When Nb_Mo defect in a free-standing 2H-MoTe2 monolayer is calculated with r²SCAN+rVV10 (remark: not checked against measurements), the zero-charge formation energy from bcc Nb and bcc Mo metals is -0.55 eV.